Computed values

La₂AuGe (P2₁/m) by DFT (r2SCAN) → plasma frequency 2.15 eV, rms Fermi velocity 2.72 ×10⁵ m/s, resistivity times mean free path 30.9 ×10⁻¹⁶ Ω m², lowest plasma frequency 1.72 eV, highest plasma frequency 2.56 eV, resistivity times mean free path along best axis 23.2 ×10⁻¹⁶ Ω m²
Ba₃In₄Sn₂ (C2/m) by DFT (r2SCAN) → shear modulus 23.0 GPa, Young's modulus 56.0 GPa, Poisson ratio 0.22, density 5.77 g/cm³, hydrostatic bulk modulus 30.4 GPa, universal anisotropy index 0.83
Pd2HfGa (Pmmn) by DFT (r2SCAN) → absorption of a small sphere in water (400 to 700 nm) 13 μm²/μm³, absorption of a small sphere in water (700 to 1350 nm) 4.8 μm²/μm³
Gd₂Be₂GeSi (P6̄m2) by DFT (r2SCAN) → unscreened plasma energy of free electrons 3.75 eV, least unscreened plasma energy over polarisations 3.27 eV, lowest plasmon 15.74 eV, sunlight absorbed by an opaque piece 54 %, daylight through a 10 nm film 27 %, width of hyperbolic range 0.00 eV
ZnNi₃(P₂O₇)₂ (P2₁/c) by r2SCAN+U → formation energy -2.10 eV/atom
NdOsH5 (Cmcm) by DFT (r2SCAN) → formation energy -0.49 eV/atom
Cs₂CrI₂Cl₂ (Cmce) by hybrid DFT (HSE06) → computed band gap 3.32 eV
SrNi2Fe(PO4)3 (Imma) by r2SCAN+U → shear modulus 65.2 GPa, Young's modulus 166 GPa, Poisson ratio 0.27, density 4.06 g/cm³, hydrostatic bulk modulus 121 GPa, universal anisotropy index 0.13
ZrNb₂W (P4/mmm) by DFT (r2SCAN) → interband ε2 (0.5 eV) 95, interband ε2 (0.75 eV) 41, interband ε2 (1 eV) 27, interband ε2 (1.25 eV) 26, interband ε2 (1.5 eV) 31, interband ε2 (2 eV) 24
Ca6PdPt5 (Cmmm) by DFT (r2SCAN) → states at the Fermi level 0.22 per eV per atom
V3AlH3 (Pm-3n) by DFT (r2SCAN) → mean Bader basin volume (V) 11.2 Å³, mean Bader basin volume (Al) 14.3 Å³, mean Bader basin volume (H) 4.7 Å³
C₁₀H₁₀BiN₁₁ (Cmc2₁) by r2SCAN+rVV10 shifted to the HSE06 gap → refractive index at long wavelengths 1.91, electronic permittivity 3.66, refractive index at 589 nm 1.98, birefringence at long wavelengths 0.250, birefringence at 589 nm 0.283, Abbe number 19